{"compound": "Ru₄NbTaTi₂", "space_group": "P4/mmm", "system": "biaxially strained by +2% in the (001) plane", "method": "PET-OMat-S (machine-learned potential)", "energy relative to the unstrained cell [meV/atom]": 10.51, "mean in-plane stress, positive in tension [GPa]": 5.714}
{"compound": "Ni₂CoMn", "space_group": "Pmmm", "system": "ε = -2.4% along [100], all other strain components zero", "method": "PET-OMat-S (machine-learned potential)", "energy relative to the unstrained cell [meV/atom]": 4.597, "uniaxial stress, positive in tension [GPa]": -4.738}
{"compound": "AlPO₄ tridymite", "space_group": "P6₃mc", "system": "biaxially strained by +1.2% in the (0001) plane", "method": "PBE", "energy relative to the unstrained cell [meV/atom]": 3.102, "mean in-plane stress, positive in tension [GPa]": 2.547}
{"compound": "Rb2PtCl4", "space_group": "P4/mmm", "system": "+3% uniaxial strain along [110]", "method": "PBE", "energy relative to the unstrained cell [meV/atom]": 1.751, "uniaxial stress, positive in tension [GPa]": 0.553}
{"compound": "CuAu₇", "space_group": "C2/m", "system": "biaxially strained by +1% in the (100) plane", "method": "PBEsol", "energy relative to the unstrained cell [meV/atom]": 1.634, "mean in-plane stress, positive in tension [GPa]": 1.694}
{"compound": "MoVO₅", "system": "2D form, +2% in-plane uniaxial strain perpendicular to the shortest lattice vector, other dimensions fixed", "method": "SevenNet-l3i5 (machine-learned potential)", "energy relative to the unstrained cell [meV/atom]": 1.275, "uniaxial stress, positive in tension [N/m]": 0.709}
{"compound": "MoP2", "space_group": "Cmc21", "system": "+4.5% shear strain between [100] and [010]", "method": "PET-MAD-S 1.6 (machine-learned potential)", "energy relative to the unstrained cell [meV/atom]": 9.745, "shear stress [GPa]": 4.644}
{"compound": "cubic perovskite CdCsF₃", "space_group": "Pm-3m", "system": "biaxially strained by +3% in the (111) plane", "method": "LDA", "energy relative to the unstrained cell [meV/atom]": 9.172, "mean in-plane stress, positive in tension [GPa]": 2.853}
{"compound": "HfO₂", "space_group": "Pca2₁", "system": "biaxially strained by +2.4% in the (010) plane", "method": "WC", "energy relative to the unstrained cell [meV/atom]": 15.11, "mean in-plane stress, positive in tension [GPa]": 8.674}
{"compound": "ordered W₀.₅Mo₀.₅Se₂", "space_group": "Pmma", "system": "biaxially strained by -0.5% in the (001) plane", "method": "PBE+D3(BJ)", "energy relative to the unstrained cell [meV/atom]": 0.428, "mean in-plane stress, positive in tension [GPa]": -0.705}
{"compound": "Pb₅CdO₆", "system": "2D form, uniaxial strain εyy = +1%, y in-plane and ⊥ shortest lattice vector", "method": "PET-MAD-S 1.6 (machine-learned potential)", "energy relative to the unstrained cell [meV/atom]": 0.094, "uniaxial stress, positive in tension [N/m]": 0.076}
{"compound": "AlInMgO₄", "space_group": "R3m", "system": "(0001)-plane biaxial strain: +1.6%, cell clamped out of plane", "method": "MACE-MPA-0 (machine-learned potential)", "energy relative to the unstrained cell [meV/atom]": 6.219, "mean in-plane stress, positive in tension [GPa]": 5.176}
{"compound": "MoW₂O₉", "space_group": "Cmmm", "system": "applied [001]–[010] shear of +0.75%", "method": "PET-MAD-S 1.6 (machine-learned potential)", "energy relative to the unstrained cell [meV/atom]": 0.162, "shear stress [GPa]": 0.462}
{"compound": "polar orthorhombic ZrO₂", "system": "(100)-plane biaxial strain: +2%, cell clamped out of plane", "method": "rigid-ion Morse (force field)", "energy relative to the unstrained cell [meV/atom]": 17.90, "mean in-plane stress, positive in tension [GPa]": 12.02}
{"compound": "Ni₂Pd₃PtFe₂", "space_group": "Amm2", "system": "uniaxial strain ∥ [010]: +1.2%", "method": "PET-OMat-S (machine-learned potential)", "energy relative to the unstrained cell [meV/atom]": 0.827, "uniaxial stress, positive in tension [GPa]": 1.607}
{"compound": "MnP-type NiSi", "space_group": "Pnma", "system": "+1.2% uniaxial strain along [001]", "method": "GFN1-xTB (tight binding)", "remark": "doubtful: it relaxed to a cell whose proportions differ from the given one's by over 8%", "energy relative to the unstrained cell [meV/atom]": 0.683, "uniaxial stress, positive in tension [GPa]": 0.817}
{"compound": "Al₂Ba₃Si₂", "space_group": "Immm", "system": "(010)-plane biaxial strain: +3%, cell clamped out of plane", "method": "PET-OMAD-S (machine-learned potential)", "energy relative to the unstrained cell [meV/atom]": 13.87, "mean in-plane stress, positive in tension [GPa]": 2.235}
{"compound": "SnZrHfS₆", "space_group": "P3m1", "system": "biaxially strained by +2.25% in the (0001) plane", "method": "PET-OMat-S+D3(BJ) (machine-learned potential)", "energy relative to the unstrained cell [meV/atom]": 10.92, "mean in-plane stress, positive in tension [GPa]": 3.364}
{"compound": "Ni₃CoO₄", "space_group": "Cmmm", "system": "uniaxial strain ∥ [001]: +2%", "method": "rigid-ion Morse (force field)", "energy relative to the unstrained cell [meV/atom]": 3.078, "uniaxial stress, positive in tension [GPa]": 5.245}
{"compound": "ordered GaP₀.₇₅As₀.₂₅", "space_group": "Cm", "system": "uniaxial strain ∥ [010]: +3%", "method": "GFN1-xTB (tight binding)", "energy relative to the unstrained cell [meV/atom]": 5.669, "uniaxial stress, positive in tension [GPa]": 2.623}
{"compound": "GaAl2Sb3", "space_group": "Imm2", "system": "-1% uniaxial strain along [010]", "method": "MACE-MPA-0 (machine-learned potential)", "energy relative to the unstrained cell [meV/atom]": 0.659, "uniaxial stress, positive in tension [GPa]": -0.705}
{"compound": "TiSe2", "system": "sheet, -0.5% biaxial strain in its plane", "method": "GFN1-xTB (tight binding)", "energy relative to the unstrained cell [meV/atom]": 0.289, "mean in-plane stress, positive in tension [N/m]": -0.200}
{"compound": "Sn4PbGe3", "space_group": "Pm", "system": "+1.5% shear strain between [010] and [001]", "method": "MACE-MPA-0 (machine-learned potential)", "energy relative to the unstrained cell [meV/atom]": 0.189, "shear stress [GPa]": 0.129}
{"compound": "AlGaIn₂Se₆", "space_group": "R3", "system": "uniaxial strain ∥ [0001]: +0.75%", "method": "SevenNet-l3i5 (machine-learned potential)", "energy relative to the unstrained cell [meV/atom]": 0.299, "uniaxial stress, positive in tension [GPa]": 0.529}
{"compound": "W4S3Se5", "space_group": "P3m1", "system": "+1.5% uniaxial strain along [0001]", "method": "MACE-MPA-0+D3(BJ) (machine-learned potential)", "energy relative to the unstrained cell [meV/atom]": 1.016, "uniaxial stress, positive in tension [GPa]": 1.064}
{"compound": "Bi₄Mg₄SrBa", "space_group": "P-3m1", "system": "ε = +2.4% along [1-100], all other strain components zero", "method": "MACE-MPA-0+D3(BJ) (machine-learned potential)", "energy relative to the unstrained cell [meV/atom]": 3.948, "uniaxial stress, positive in tension [GPa]": 1.598}
{"compound": "Ti₃Se₂O₄", "space_group": "C2", "system": "biaxially strained by -1.5% in the (001) plane", "method": "PET-OMat-S (machine-learned potential)", "energy relative to the unstrained cell [meV/atom]": 1.383, "mean in-plane stress, positive in tension [GPa]": -0.584}
{"compound": "wurtzite AlN", "space_group": "P63mc", "system": "+1.12% shear strain between [1-100] and [0001]", "method": "MEAM (force field)", "energy relative to the unstrained cell [meV/atom]": 0.282, "shear stress [GPa]": 0.775}
{"compound": "AuCu₂Ag", "space_group": "P3m1", "system": "(10-10)-plane biaxial strain: +2.4%, cell clamped out of plane", "method": "PET-MAD-S 1.6 (machine-learned potential)", "energy relative to the unstrained cell [meV/atom]": 13.11, "mean in-plane stress, positive in tension [GPa]": 5.508}
{"compound": "Pb₃S₂Te", "space_group": "I4/mmm", "system": "uniaxial strain ∥ [001]: -1.5%", "method": "PET-OMat-S (machine-learned potential)", "energy relative to the unstrained cell [meV/atom]": 2.423, "uniaxial stress, positive in tension [GPa]": -1.757}
{"compound": "GeSi2", "space_group": "Cm", "system": "+2% uniaxial strain along [100]", "method": "PET-MAD-S 1.6 (machine-learned potential)", "energy relative to the unstrained cell [meV/atom]": 3.440, "uniaxial stress, positive in tension [GPa]": 2.670}
{"compound": "ScInZn₄O₇", "space_group": "P6₃/mmc", "system": "biaxially strained by +1% in the (0001) plane", "method": "PBE", "energy relative to the unstrained cell [meV/atom]": 1.967, "mean in-plane stress, positive in tension [GPa]": 2.626}